First-principles data

According to r2SCAN+rVV10, the band of the rock of CH2 bonded to C and N (mixed with the rock of CH3 bonded to C; one mode per cell) at the reacting site after the step O-H* + (O)2Hf(NEtMe)2* → (O)3Hf(NEtMe)* + HNEtMe (earlier: Hf(NEtMe)4 binds at O-H and loses NEtMe as HNEtMe, then the grafted group loses NEtMe as HNEtMe to another O-H) on amorphous SiO2 with 4.1 OH per nm² (1.5 nm² cell) (remark: one small patch, and a learned potential made the glass; the product may have lower forms) has a fraction of the band's vibrational character from the assigned motion of 47 %.

According to r2SCAN+rVV10, a cluster of 3 Bi atoms on Si(111) with each top Si atom bonded to one CH3 (minimum-energy piled-up or vertical arrangement) has a shortest Bi-Bi internuclear distance in the cluster of 2.86 angstrom, a min. distance to a surface hydrogen atom of 3.27 angstrom, an overall charge state of the cluster from Bader charge analysis of 0.04 e, a μ_spin(cluster), Hirshfeld of 1.0 Bohr magnetons and a cluster–support adhesion energy, E_adh (gas-phase cluster fixed in the adsorbed geometry as reference, positive for binding) of 0.33 eV.

At the r2SCAN+rVV10 level, the Sr5Zr4O13 member of the Ruddlesden-Popper homologous series (cell relaxed at zero pressure) (remark: not checked against measurements) shows an E − E(4 perovskite SrZrO3 + 1 rock-salt SrO) of 128.5 meV per formula unit.

According to DD-PBE0 on HSE06 geometries, La on Hf's site next to Y on Hf's site in HfZrO4 (space group Pc) (polar orthorhombic phase, Hf and Zr in alternate (001) planes, charge -1, spin 1/2, about C1 symmetry, nucleus: Zr with 7 O at 2.04 to 2.30 Å, 4.04 Å from the atom with the most spin) (remark: this charge is never the stable one; the isotropic part is numerically unsure by about 3 MHz; the isotropic part lacks core polarization) has an isotropic hyperfine parameter a for zirconium-91 of -15.2 MHz.

According to r2SCAN+rVV10, an adsorbed Mn monomer on Ta(110) stretched biaxially by 1.5% (remark: not checked against measurements) has a ΔE_hop, easy direction of 0.332 eV.

At the DFT-PBEsol level, a 2-atom antimony cluster on oxygen-covered Ru(0001) (1/4 monolayer, hcp hollows, 2×2) (without surface reaction) (remark: the same calculation in r2SCAN+rVV10 missed its lab check; rests on an intact structure that is metastable against reacting with the surface) shows an energy change on going from the flat-lying to the heaped or upright form of 3.15 eV.

According to optB88-vdW//rev-vdW-DF2, the reaction Hf(cyclo[CCHCHCHCH])Cp(NH)* → HfCp(NH)* + cyclo[CCHCHCHCH]* on Hf/N-terminated HfN(100) (remark: this method puts whole depositions too far uphill) has a reaction energy at infinite separation of the adsorbed species of 0.96 eV.

According to ωB97M-V/SMD//B3LYP-D4, Ge-O bond scission by aqueous OH⁻ in GeF3-OSi(OH)3 (a model cluster for Ge silicate) (microsolvated by 3 extra waters, 1 mol/L etchant, associative route) (remark: this method missed its lab check; the change with temperature is unreliable) has a maximum Gibbs energy rise from the reactants or any minimum to a later transition state at 80 °C of 41.2 kJ mol⁻¹ and a log₁₀(k_TST/s⁻¹) per bond (80 °C, [etchant] = 1 M) of 6.8.